ωB97M-V//ωB97X-D3(BJ) predicts that gaseous BCl2(NHMe2) (name: dichloro(dimethylamine)boron) (remark: not checked against measurements) has an AEA to a weakly bound anionic complex of fragments of 0.38 eV. r2SCAN-D4//ωB97X-D3(BJ) predicts that gaseous SiMe3(OAc) (name: (acetato)trimethylsilane) (remark: not checked against measurements; the ion is at best metastable) has an EA (adiabatic) of -0.77 eV and a VDE (anion) of 1.27 eV. PBE0-D3(BJ)//ωB97X-D3(BJ) predicts that gaseous Rh(Me-amd)(cod) (name: (1,5-cyclooctadiene)(N,N'-dimethylacetamidinato)rhodium) (remark: not checked against measurements; the ion is at best metastable) has an EA (adiabatic) of -0.30 eV and a VDE (anion) of 0.56 eV. CCSD(T)//ωB97X-D3(BJ) predicts that gaseous RuCpH (name: (cyclopentadienyl)hydridoruthenium) (remark: not checked against measurements; a ground state's spin is unsure) has an EA (adiabatic) of 0.54 eV and a VDE (anion) of 0.71 eV. r2SCAN-D4//ωB97X-D3(BJ) predicts that gaseous Si(tBu)Cl3 (name: (tert-butyl)trichlorosilane) (remark: this method's mean absolute error is over its lab check's limit) has an EA (adiabatic) of 0.39 eV. ωB97M-V//ωB97X-D3(BJ) gives gaseous CH3SO2CH2 (remark: not checked against measurements) an EA (adiabatic) of 2.16 eV. PBE0-D3(BJ)//ωB97X-D3(BJ) gives gaseous TeEt2 (name: diethyltellurium) (remark: not checked against measurements; the ion is at best metastable) an AEA to a weakly bound anionic complex of fragments of -0.27 eV and a vertical detachment energy (VDE) of the anion as a loosely bound fragment complex of 1.79 eV. r2SCAN-D4//ωB97X-D3(BJ) gives gaseous SiMe(OMe) (name: methoxo(methyl)silicon) (remark: not checked against measurements; more diffuse functions might bind the anion more; the ion is at best metastable) an EA (adiabatic) of 0.30 eV and a VDE (anion) of 0.45 eV. r2SCAN-D4//ωB97X-D3(BJ) gives gaseous SbH2(NMe2) (name: (dimethylamido)dihydridoantimony) (remark: not checked against measurements; the ion is at best metastable) an EA (adiabatic) of 0.00 eV and a VDE (anion) of 1.04 eV. r2SCAN-D4//ωB97X-D3(BJ) gives gaseous ZrCl3 (name: zirconium trichloride) (remark: not checked against measurements; a ground state's spin is unsure) an EA (adiabatic) of 1.28 eV and a VDE (anion) of 1.36 eV. ωB97M-V//ωB97X-D3(BJ) gives gaseous Si(CF3)Cl2 (name: dichloro(trifluoromethyl)silicon) an EA (adiabatic) of 3.16 eV. PBE0-D3(BJ)//ωB97X-D3(BJ) gives gaseous CHF2OCH3 (name: difluoromethyl methyl ether) (remark: not checked against measurements; the ion is at best metastable) an AEA to a weakly bound anionic complex of fragments of -0.03 eV and a vertical detachment energy (VDE) of the anion as a loosely bound fragment complex of 4.22 eV. B2GP-PLYP-D3(BJ)//ωB97X-D3(BJ) gives gaseous CF3CF=CHF (name: (Z)-1,2,3,3,3-pentafluoropropene) (remark: the ion is twisted about the double bond; the ion is at best metastable) an EA (adiabatic) of -0.08 eV. r2SCAN-D4//ωB97X-D3(BJ) gives gaseous BMe2Br (name: bromodimethylborane) (remark: not checked against measurements; the ion is at best metastable) an EA (adiabatic) of -0.05 eV and a VDE (anion) of 0.81 eV. PBE0-D3(BJ)//ωB97X-D3(BJ) gives gaseous Al(NMe2)3 (name: tris(dimethylamido)aluminium) (remark: not checked against measurements; the ion is at best metastable) an EA (adiabatic) of -0.10 eV and a VDE (anion) of 0.69 eV. ωB97M-V//ωB97X-D3(BJ) gives gaseous GaH2(NCMe) (name: (acetonitrile)dihydridogallium) (remark: not checked against measurements) an AEA to a weakly bound anionic complex of fragments of 1.22 eV. ωB97M-V//ωB97X-D3(BJ) predicts that gaseous CoMe(CO)2 (name: dicarbonyl(methyl)cobalt) (remark: not checked against measurements; unsure, as CCSD(T) disagrees; spin-contaminated) has an EA (adiabatic) of 1.09 eV. r2SCAN-D4//ωB97X-D3(BJ) predicts that gaseous GeMe3(O2CH) (name: (formato)trimethylgermane) (remark: not checked against measurements; the ion is at best metastable) has an AEA to a weakly bound anionic complex of fragments of -0.47 eV and a vertical detachment energy (VDE) of the anion as a loosely bound fragment complex of 2.91 eV. ωB97M-V//ωB97X-D3(BJ) predicts that gaseous C3H5 (SMILES [CH]1CC1) (remark: not checked against measurements) has an EA (adiabatic) of 0.35 eV. ωB97M-V//ωB97X-D3(BJ) gives gaseous NiCl(OMe2) (name: chloro(dimethyl ether)nickel) (remark: not checked against measurements; a ground state's spin is unsure) an AEA to a weakly bound anionic complex of fragments of 0.29 eV. B2GP-PLYP-D3(BJ)//ωB97X-D3(BJ) gives gaseous IrH2 (name: iridium dihydride) (remark: not checked against measurements; a ground state's spin is unsure) an EA (adiabatic) of 1.02 eV and a VDE (anion) of 1.01 eV. PBE0-D3(BJ)//ωB97X-D3(BJ) predicts that gaseous Ta(NMe2)3 (name: tris(dimethylamido)tantalum) (remark: not checked against measurements; the ion is at best metastable) has an EA (adiabatic) of -0.05 eV and a VDE (anion) of 0.16 eV. PBE0-D3(BJ)//ωB97X-D3(BJ) gives gaseous Nb(NtBu)Cl2 (name: (tert-butylimido)dichloroniobium) (remark: not checked against measurements; a ground state's spin is unsure) an EA (adiabatic) of 1.64 eV and a VDE (anion) of 1.94 eV. ωB97M-V//ωB97X-D3(BJ) predicts that gaseous Al(iBu)3 (name: triisobutylaluminium (TIBA)) (remark: not checked against measurements; the ion is at best metastable) has an EA (adiabatic) of -0.04 eV and a VDE (anion) of 0.74 eV.